Formula	Symmetry	Case	Functional	Result
Pb$_7$STe$_6$	#12	under biaxial strain of +1% in the (001) plane	r2SCAN meta-GGA	calculated E$_g$ (direct) 0.968 eV
SiGeS4	I-4	-2% biaxial strain in the (100) plane	HSE12s	calculated E$_g$ (direct) 3.970 eV
CuAgSiSSe$_2$	#4	-	r2SCAN meta-GGA	calculated E$_g$ (direct) 1.380 eV
Hf$_2$CN$_4$	#164	biaxially strained by +3% in the (0001) plane, cell otherwise fixed	HSE06 hybrid DFT	calculated E$_g$ (direct) 3.574 eV; hole effective mass (harmonic mean over directions) 1.006 m_0; average in-plane stress (σ$_{xx}$ + σ$_{yy}$)/2 (tensile > 0) 10.32 GPa
SrPbSn2O6	I-42m	+1.5% biaxial strain in the (100) plane	r²SCANh	calculated E$_g$ (direct) 3.341 eV; median photon energy hν for optical transitions 8.631 eV
Sn$_5$Ge$_3$O$_8$	#99	-	rev-vdW-DF2	calculated E$_g$ (direct) 0.849 eV
ZrHfSnSe$_6$	#156	at the lattice parameters of ZrTiSnSe$_6$	HSE06 hybrid DFT	calculated E$_g$ (direct) 1.549 eV
MgZn$_3$SeTe$_3$	#156	-	HSE06 hybrid DFT	calculated E$_g$ (direct) 1.609 eV; hole effective mass (harmonic mean over directions) 0.317 m_0
Bi$_3$AsTe$_6$	#160	-	HSE06 hybrid DFT	calculated E$_g$ (direct) 0.597 eV
AlInCr2O8	P-3m1	on the lattice of ScInCr2O8	DSH	calculated E$_g$ (direct) 3.517 eV
Sn3P4	P-43m	at 2 GPa	DFT-LDA	calculated E$_g$ (direct) 0.814 eV
C3H3N7S3	P-1	-	HSE12s	calculated E$_g$ (direct) 1.688 eV